PBEsol predicts that Si-doped Σ9 (221)[1-10] symmetric tilt grain boundary of fcc Rh (solute concentration at the boundary of 1 atom/0.87 nm²) (remark: the same calculation in r2SCAN missed its lab check) has an impurity segregation energy from substitutional solution in bulk rhodium, energetically most favourable site (negative if bound) of -0.56 eV.
r2SCAN predicts that Cu at the Rh(111)/α-quartz SiO2(0001) coincidence interface with O-terminated SiO2 (energetically preferred interstitial site, solute coverage of one atom per 0.81 nm², surface unit cells matched 13:4, relative rotation 13.9°, -1.5% and -1.5% strain on SiO2) (remark: not checked against measurements; an idealized interface, with no sites tried inside the SiO2) has an energy change on moving the solute from a substitutional site in bulk Rh to the segregation site of -0.38 eV.
r2SCAN predicts that Si at the coincidence interface of Rh(111) with Ti-terminated TiN(111) (substituting on the most compressed Rh site, one solute atom per 1.00 nm², matched at 16:13 surface cells, rotated by 13.9°, TiN strained by -0.4% and -0.4%) (remark: not checked against measurements; an idealized interface, with no sites tried inside the TiN) has an energy change on moving the solute from a substitutional site in bulk Rh to the segregation site of 0.08 eV.
r2SCAN gives interfacial Cl in the Rh(111)/Si3N4(0001) coincidence interface (beta polymorph of Si3N4) (Rh-site substitutional solute 1.1 Å off the interface plane, 1 solute per 1.56 nm², 25:3 surface-cell ratio, 30° in-plane rotation, Si3N4 under 2% and 2% strain) (remark: not checked against measurements; an idealized interface, with no sites tried inside the Si3N4) an energy change on moving the solute from a substitutional site in bulk Rh to the segregation site of -2.34 eV.